In-substituted m-phase HfO2 (P21/c) with an In cation fraction of 18.8% and a compensating O-vacancy fraction of 4.69%, stress-free, Hf26In6O61 SQS supercell, one configuration by GGA-PBEsol → ε_r^S (static, mean) 17.1, smallest eigenvalue of the static ε_r tensor at zero strain change 14.6, intermediate principal static dielectric constant at constant strain 17.7, largest principal low-frequency dielectric constant, clamped (fixed strain) 18.9
Mg-substituted m-phase Hf0.5Zr0.5O2 (P21/c) with a Mg cation fraction of 6.25% and a compensating O-vacancy fraction of 3.12%, coherent with the (001) plane of the polar phase at -2% biaxial strain, in its own most stable orientation, one SQS supercell (Hf15Zr15Mg2O62) by GGA-PBEsol (remark: not checked against measurements) → ε_r^S (static, mean) 17.7, static ε_zz at fixed strain, z along the film normal, the long axis along z and the twofold axis normal to z 15.8, orientationally averaged ε_∞ 4.99, smallest eigenvalue of the static ε_r tensor at zero strain change 15.6, intermediate principal static dielectric constant at constant strain 18.6, largest principal low-frequency dielectric constant, clamped (fixed strain) 18.9
polar o-Hf0.5Zr0.5O2 co-doped on the cation sublattice with La (3.12%) and Ta (3.12%), stress-free, Hf15Zr15LaTaO64 SQS supercell, one configuration by r2SCAN meta-GGA → ε_r^S (static, mean) 24.7, static k value along the long a-axis at fixed strain 21.2, static relative permittivity ε_r along the b axis at constant strain 27.0, κ along the polar axis c (static, fixed strain) 25.8
polar o-HfO2 with 3.12% of the cations replaced by Mg and 1.56% of the O sites left vacant as compensation, (001) film, in-plane biaxial strain -2%, a single quasi-random Hf31MgO63 configuration by GGA-PBEsol (remark: not checked against measurements) → ε_r^S (static, mean) 20.6, ε_zz^S (static, z along the film normal) 21.9, orientationally averaged ε_∞ 5.07, static k value along the long a-axis at fixed strain 18.3, static relative permittivity ε_r along the b axis at constant strain 21.7, κ along the polar axis c (static, fixed strain) 21.9
RP Sr3Ti2O7, (001) film at +1% biaxial strain, space group Fmm2, the ideal Ruddlesden-Popper cell's axes a ≤ b, single domain at 0 K and fixed strain by GGA-PBEsol (remark: the same calculation in r2SCAN+rVV10 missed its lab check; functionals disagree on whether it's polar; the cell is polar, so this may be a frozen ferroelectric's response; its symmetry isn't settled) → mean zero-frequency dielectric permittivity ε(0) 680, static k value in the film thickness direction 27.0, static dielectric constant along a 1010, b-axis static k value 1010, static relative permittivity along the c axis 27.0
perovskite KNbO3, (001) film at -3% biaxial strain, space group P4mm, pseudocubic axes a ≤ b, single domain at 0 K and fixed strain by GGA-PBEsol (remark: the same calculation in r2SCAN+rVV10 missed its lab check; the cell is polar, so this may be a frozen ferroelectric's response) → mean zero-frequency dielectric permittivity ε(0) 71.0, static k value in the film thickness direction 12.0, static dielectric constant along a 101, b-axis static k value 101, static relative permittivity along the c axis 12.0
perovskite SrTiO3 with 4 Ba for Sr in 8 formula units, one quasi-random cell, (001) film at 0% biaxial strain, space group Cc, pseudocubic axes a ≤ b, single domain at 0 K and fixed strain by DFT-LDA (remark: the same calculation in r2SCAN+rVV10 missed its lab check; functionals disagree over twofold along one direction; for one orientation of the dopants; the cell is polar, so this may be a frozen ferroelectric's response; omits the quantum motion that keeps real SrTiO3 non-polar) → mean zero-frequency dielectric permittivity ε(0) 263, static k value in the film thickness direction 248, static dielectric constant along a 270, b-axis static k value 270, static relative permittivity along the c axis 248
tetragonal (P42/nmc) Hf0.5Zr0.5O2 with Si on 18.8% of the cation sites, stress-free, one quasi-random Hf13Zr13Si6O64 cell by r²SCAN+rVV10 (remark: this method missed its lab check; the tetragonal cell is distorted, and is tetragonal only on average; the cell is held, and may deform if free) → ε_r^S (static, mean) 24.8, smallest eigenvalue of the static ε_r tensor at zero strain change 19.1, intermediate principal static dielectric constant at constant strain 22.6, largest principal low-frequency dielectric constant, clamped (fixed strain) 32.9
cerium-doped tetragonal-phase Hf0.5Zr0.5O2 (P42/nmc), doping level 9.38% of cation sites, stress-free, Zr15Hf14Ce3O64 SQS supercell, one configuration by GGA-PBEsol (remark: the same calculation in r2SCAN+rVV10 missed its lab check; functionals disagree widely) → ε_r^S (static, mean) 54.9, smallest eigenvalue of the static ε_r tensor at zero strain change 22.2, intermediate principal static dielectric constant at constant strain 63.5, largest principal low-frequency dielectric constant, clamped (fixed strain) 79.0
tetragonal (P42/nmc) Hf0.5Zr0.5O2 with Lu on 6.25% of the cation sites and compensating vacancies on 1.56% of the O sites, clamped to the polar phase's (001) plane at -2% biaxial strain, in its own lowest orientation, one quasi-random Hf15Zr15Lu2O63 cell by GGA-PBEsol (remark: the same calculation in r2SCAN+rVV10 missed its lab check) → ε_r^S (static, mean) 39.0, static permittivity normal to the film at fixed strain, with its fourfold axis in the film's plane 49.9, smallest eigenvalue of the static ε_r tensor at zero strain change 21.5, intermediate principal static dielectric constant at constant strain 44.6, largest principal low-frequency dielectric constant, clamped (fixed strain) 50.8
polar orthorhombic (Pca21) HfO2 with Ba on 3.12% of the cation sites and compensating vacancies on 1.56% of the O sites, (111) film at 0% biaxial strain, one quasi-random Hf31BaO63 cell by DFT-LDA (remark: not checked against measurements) → ε_r^S (static, mean) 21.4, ε_zz^S (static, z along the film normal) 21.5, orientationally averaged ε_∞ 5.14, static k value along the long a-axis at fixed strain 19.4, static relative permittivity ε_r along the b axis at constant strain 22.8, κ along the polar axis c (static, fixed strain) 21.8
t-phase ZrO2 (space group P42/nmc), pinned to the (001) surface mesh of the polar phase at -3% biaxial strain, own lowest-energy film orientation by r²SCAN+rVV10 (remark: this method missed its lab check) → ε_r^S (static, mean) 39.1, mechanically clamped static dielectric constant in the film's thickness direction, with the fourfold axis in that direction 17.8, smallest eigenvalue of the static ε_r tensor at zero strain change 17.8, intermediate principal static dielectric constant at constant strain 44.7, largest principal low-frequency dielectric constant, clamped (fixed strain) 54.9
monoclinic (P21/c) HfO2 with Al on 3.12% of the cation sites and Nb on 3.12% of the cation sites, stress-free, one quasi-random Hf30AlNbO64 cell by r2SCAN meta-GGA → ε_r^S (static, mean) 18.2, smallest eigenvalue of the static ε_r tensor at zero strain change 15.0, intermediate principal static dielectric constant at constant strain 18.9, largest principal low-frequency dielectric constant, clamped (fixed strain) 20.7
HfO2 in the polar orthorhombic Pca2_1 structure with La replacing 6.25% and Al replacing 6.25% of the cations, charge-balanced by vacancies on 3.12% of the O sites, stress-free, Hf28La2Al2O62 SQS supercell, one configuration by GGA-PBEsol (remark: the polar phase is strongly distorted) → ε_r^S (static, mean) 25.6, static k value along the long a-axis at fixed strain 20.4, static relative permittivity ε_r along the b axis at constant strain 25.9, κ along the polar axis c (static, fixed strain) 30.4
Ruddlesden-Popper Ca3Hf2O7, (001) film at 0% biaxial strain, space group Cmc21, the ideal Ruddlesden-Popper cell's axes a ≤ b, single domain at 0 K and fixed strain by r²SCAN+rVV10 with PBEsol's Born charges and ε∞ (remark: not checked against measurements) → mean zero-frequency dielectric permittivity ε(0) 20.9, static k value in the film thickness direction 18.7, static dielectric constant along a 22.0, b-axis static k value 22.0, static relative permittivity along the c axis 18.7
Ba-substituted m-phase Hf0.5Zr0.5O2 (P21/c) with a Ba cation fraction of 3.12% and a compensating O-vacancy fraction of 1.56%, coherent with the (111) plane of the polar phase at +1% biaxial strain, in its own most stable orientation, one SQS supercell (Zr16Hf15BaO63) by r2SCAN meta-GGA (remark: not checked against measurements) → ε_r^S (static, mean) 20.4, out-of-plane static permittivity at fixed strain, long axis about 55° and twofold axis about 55° from the film normal, with the normal inside the obtuse monoclinic angle 22.1, orientationally averaged ε_∞ 4.85, smallest eigenvalue of the static ε_r tensor at zero strain change 17.5, intermediate principal static dielectric constant at constant strain 21.3, largest principal low-frequency dielectric constant, clamped (fixed strain) 22.3
(001)-oriented SrTiO3/BaTiO3 perovskite superlattice, 1 and 1 cation planes in turn, stress-free, space group Cm, pseudocubic axes a ≤ b, single domain at 0 K and fixed strain by r²SCAN+rVV10 with PBEsol's Born charges and ε∞ (remark: this method missed its lab check; functionals disagree over twofold along one direction; the cell is polar, so this may be a frozen ferroelectric's response; omits the quantum motion that keeps real SrTiO3 non-polar) → mean zero-frequency dielectric permittivity ε(0) 107, out-of-plane static dielectric constant 102, static dielectric constant along a 109, b-axis static k value 109, static relative permittivity along the c axis 102
anatase-phase TiO2 with 4 F substituted for O and 1 Ti atom removed in a cell of 8 formula units, most stable ordering identified (P2), optimized at zero stress, undistorted anatase axes labeled so that a ≤ b, single-domain state at 0 K and fixed strain by DFT-LDA (remark: the same calculation in r2SCAN+rVV10 missed its lab check) → mean zero-frequency dielectric permittivity ε(0) 38.4, static dielectric constant along a 47.6, b-axis static k value 47.6, static relative permittivity along the c axis 20.0
polar orthorhombic HfO2 with Ti substituting for 6.25% of the cations, (111) film, in-plane biaxial strain -3%, a single quasi-random Hf30Ti2O64 configuration by r²SCAN+rVV10 (remark: not checked against measurements) → ε_r^S (static, mean) 21.1, ε_zz^S (static, z along the film normal) 23.4, orientationally averaged ε_∞ 4.90, static k value along the long a-axis at fixed strain 18.7, static relative permittivity ε_r along the b axis at constant strain 22.3, κ along the polar axis c (static, fixed strain) 22.1
perovskite SrTiO3 with 4 Ca for Sr in 8 formula units, one quasi-random cell, (001) film at +1% biaxial strain, space group Pm, pseudocubic axes a ≤ b, single domain at 0 K and fixed strain by GGA-PBEsol (remark: the same calculation in r2SCAN+rVV10 missed its lab check; the perovskite cell's tilts and polarity may come from its cation order; for one orientation of the dopants; the cell is polar, so this may be a frozen ferroelectric's response; omits the quantum motion that keeps real SrTiO3 non-polar) → mean zero-frequency dielectric permittivity ε(0) 81.4, static k value in the film thickness direction 95.1, static dielectric constant along a 39.5, b-axis static k value 110, static relative permittivity along the c axis 95.1
perovskite SrTiO3 with 3 Sr replaced by Ba in a supercell of 4 formula units, lowest arrangement found, (110) film at +2% biaxial strain, space group Pm, pseudocubic axes a ≤ b, single domain at 0 K and fixed strain by GGA-PBEsol (remark: the same calculation in r2SCAN+rVV10 missed its lab check; for one orientation of the dopants; the cell is polar, so this may be a frozen ferroelectric's response; omits the quantum motion that keeps real SrTiO3 non-polar) → mean zero-frequency dielectric permittivity ε(0) 49.7, static k value in the film thickness direction 59.1, static dielectric constant along a 55.0, b-axis static k value 55.0, static relative permittivity along the c axis 39.1
perovskite SrTiO3 with 5 Sr replaced by Ba in a supercell of 8 formula units, one quasi-random cell, stress-free, space group Cm, pseudocubic axes a ≤ b ≤ c, single domain at 0 K and fixed strain by DFT-LDA (remark: the same calculation in r2SCAN+rVV10 missed its lab check; functionals disagree over twofold along one direction; the cell is polar, so this may be a frozen ferroelectric's response; omits the quantum motion that keeps real SrTiO3 non-polar) → mean zero-frequency dielectric permittivity ε(0) 190, static dielectric constant along a 213, b-axis static k value 178, static relative permittivity along the c axis 178
polar o-Hf0.75Zr0.25O2 with 6.25% of the cations replaced by La and 1.56% of the O sites left vacant as compensation, stress-free, Hf23Zr7La2O63 SQS supercell, one configuration by r²SCAN+rVV10 → ε_r^S (static, mean) 22.8, static k value along the long a-axis at fixed strain 20.3, static relative permittivity ε_r along the b axis at constant strain 23.9, κ along the polar axis c (static, fixed strain) 24.2
polar orthorhombic (Pca21) Hf0.5Zr0.5O2, (101) film at +3% biaxial strain, one quasi-random Hf16Zr16O64 cell by DFT-LDA (remark: not checked against measurements) → ε_r^S (static, mean) 27.2, ε_zz^S (static, z along the film normal) 24.2, orientationally averaged ε_∞ 5.33, static k value along the long a-axis at fixed strain 21.5, static relative permittivity ε_r along the b axis at constant strain 31.2, κ along the polar axis c (static, fixed strain) 29.0
TiO2 in the rutile structure, (101) film at -3% biaxial strain, space group P21/c, the ideal rutile cell's axes, single domain at 0 K and fixed strain by r²SCAN+rVV10 with PBEsol's Born charges and ε∞ (remark: this method missed its lab check; undoped rutile TiO2 comes out much too soft) → mean zero-frequency dielectric permittivity ε(0) 188, static k value in the film thickness direction 289, static dielectric constant along a 192, b-axis static k value 146, static relative permittivity along the c axis 225
Sc-doped t-ZrO2 (P42/nmc) with 6.25% cation substitution, 1.56% charge-compensating and 3.12% uncompensated O vacancies per O site, stress-free, Zr30Sc2O61 SQS supercell, one configuration by r²SCAN+rVV10 (remark: this method missed its lab check) → ε_r^S (static, mean) 40.9, smallest eigenvalue of the static ε_r tensor at zero strain change 20.3, intermediate principal static dielectric constant at constant strain 49.1, largest principal low-frequency dielectric constant, clamped (fixed strain) 53.4
monoclinic (P21/c) HfO2 with Gd on 6.25% of the cation sites and compensating vacancies on 1.56% of the O sites, clamped to the polar phase's (111) plane at +1% biaxial strain, in its own lowest orientation, one quasi-random Hf30Gd2O63 cell by GGA-PBEsol (remark: not checked against measurements; the monoclinic phase is strongly distorted) → ε_r^S (static, mean) 27.7, out-of-plane static dielectric constant at constant strain, long axis about 55° and twofold axis about 55° off the film normal, the normal lying in its acute angle 23.1, orientationally averaged ε_∞ 4.87, smallest eigenvalue of the static ε_r tensor at zero strain change 17.8, intermediate principal static dielectric constant at constant strain 24.4, largest principal low-frequency dielectric constant, clamped (fixed strain) 41.0
rutile-type TiO2 with 2 substitutional Nd on the Ti sublattice and 1 vacancy on the O sublattice per 16-formula-unit cell, lowest in energy of the configurations sampled, zero-stress P1 structure, undistorted rutile axes a ≤ b, monodomain at 0 K with strain held fixed by GGA-PBEsol (remark: the same calculation in r2SCAN+rVV10 missed its lab check; the rutile cell is partly reconstructed; the rutile cell can't hold a distortion that may lower it; the cell is polar, so this may be a frozen ferroelectric's response; undoped rutile TiO2 comes out much too soft) → mean zero-frequency dielectric permittivity ε(0) 67.6, static dielectric constant along a 45.8, b-axis static k value 58.0, static relative permittivity along the c axis 99.1
perovskite CaTiO3 with 1 Ta for Ti and 1 N for O in 8 formula units, lowest arrangement found, stress-free, space group P1, pseudocubic axes a ≤ b ≤ c, single domain at 0 K and fixed strain by DFT-LDA (remark: the same calculation in r2SCAN+rVV10 missed its lab check; functionals disagree on how polar it is; the cell is polar, so this may be a frozen ferroelectric's response; r2SCAN+rVV10 overestimates undoped CaTiO3's permittivity) → mean zero-frequency dielectric permittivity ε(0) 308, static dielectric constant along a 157, b-axis static k value 233, static relative permittivity along the c axis 530
(Sc, H) co-doped rutile TiO2 (1 Ti-site Sc and 1 interstitial H in 16 f.u.), lowest in energy of the configurations sampled, zero-stress P1 structure, undistorted rutile axes a ≤ b, monodomain at 0 K with strain held fixed by r²SCAN+rVV10 with PBEsol's Born charges and ε∞ (remark: this method missed its lab check; the rutile cell can't hold a distortion that may lower it; functionals disagree on how polar it is; the cell is polar, so this may be a frozen ferroelectric's response; undoped rutile TiO2 comes out much too soft) → mean zero-frequency dielectric permittivity ε(0) 208, static dielectric constant along a 143, b-axis static k value 164, static relative permittivity along the c axis 319
polar orthorhombic (Pca21) ZrO2 with Mg on 3.12% of the cation sites and compensating vacancies on 1.56% of the O sites, (001) film at +3% biaxial strain, one quasi-random Zr31MgO63 cell by DFT-LDA (remark: not checked against measurements) → ε_r^S (static, mean) 27.8, ε_zz^S (static, z along the film normal) 28.7, orientationally averaged ε_∞ 5.40, static k value along the long a-axis at fixed strain 22.7, static relative permittivity ε_r along the b axis at constant strain 31.9, κ along the polar axis c (static, fixed strain) 28.7
Sr-substituted m-phase HfO2 (P21/c) with a Sr cation fraction of 3.12% and a compensating O-vacancy fraction of 1.56%, coherent with the (111) plane of the polar phase at +1% biaxial strain, in its own most stable orientation, one SQS supercell (Hf31SrO63) by r²SCAN+rVV10 (remark: not checked against measurements) → ε_r^S (static, mean) 18.5, out-of-plane static permittivity at fixed strain, long axis about 55° and twofold axis about 55° from the film normal, with the normal inside the obtuse monoclinic angle 20.2, orientationally averaged ε_∞ 4.69, smallest eigenvalue of the static ε_r tensor at zero strain change 16.1, intermediate principal static dielectric constant at constant strain 18.9, largest principal low-frequency dielectric constant, clamped (fixed strain) 20.4